DFT (PBE) gives GeSn₅ (space group F222) ((001) in-plane biaxial strain of -2%) an average DOS within approximately ±0.2 eV of the Fermi level of 0.431 states/eV per atom.

WC gives CuNi₂PdSn₄ (space group P2/m) an average DOS within approximately ±0.2 eV of the Fermi level of 0.458 states/eV per atom.

SCAN gives ClHOZr (space group Pmm2) ((001) in-plane biaxial strain of +0.8%) an average DOS within approximately ±0.2 eV of the Fermi level of 0.494 states/eV per atom and an average band velocity magnitude at EF of 2.237 10⁵ m/s.

GFN1-xTB (tight binding) predicts that C₃Ge₂ (space group R3m) (pressurized to 8 GPa) has an average DOS within approximately ±0.2 eV of the Fermi level of 0.175 states/eV per atom.

LAK predicts that BRe₃ (space group Cmcm) has an average DOS within approximately ±0.2 eV of the Fermi level of 0.517 states/eV per atom.

DFT (PBE) predicts that CGeSi₂ (space group R3m) has an average DOS within approximately ±0.2 eV of the Fermi level of 0.183 states/eV per atom.

DFT (PBEsol) predicts that Ag₂AuSn (space group Fm3̄m) (in the LiAg₂Sn lattice) has an average DOS within approximately ±0.2 eV of the Fermi level of 0.256 states/eV per atom, an average band velocity magnitude at EF of 11.38 10⁵ m/s, a second-order elastic constant C11 of 127.3 GPa, a second-order elastic constant C12 of 145.7 GPa and a second-order elastic constant C44 of 55.56 GPa.

DFT (LDA) predicts that AsBiGaIn (space group Pmm2) ((100) in-plane biaxial strain of +2.4%) has an average DOS within approximately ±0.2 eV of the Fermi level of 0.194 states/eV per atom.